First-principles data

At the PBEsol level, phenacite-type Ge3N4 (-0.5% biaxial strain parallel to (0001)) shows a strain normal to the (0001) plane of 0.237 %. At the PBE level, RuCo3GeSi3 (R3) shows a density of states within about 0.2 eV of the Fermi level of 0.565 states/eV per atom, a spin polarisation near the Fermi level of -53.45 % and a largest spin moment on one atom of 0.310 μB. According to LDA, fluorite-type PtGa2 (in the unit cell of PtAl2) has a bulk modulus of 143 GPa. At the PBE+D3 level, CaFCl (P63/mmc) shows a mean electron mass of 0.55 m_e. According to Stillinger-Weber (force field), ZnCd5Te6 (P31m) (+1% biaxial strain parallel to (0001)) has a volume of 33.4 Å³/atom. At the MS2 level, ordered In0.5Ga0.5P (P3m1) (uniaxially strained by +3% along [11-20], zero transverse strain) shows a calculated band gap of 0.91 eV. When unstrained In0.5Ga0.5P (phase not stated) is measured, the band gap is 1.8 eV. At the PET-MAD-S 1.6 (machine-learned potential) level, TaHfSi2 (P21/m) shows a bulk modulus of 172 GPa. According to PBE, YFe4Sn4Ge2 (I-42m) has an energy of formation of -0.17 eV/atom.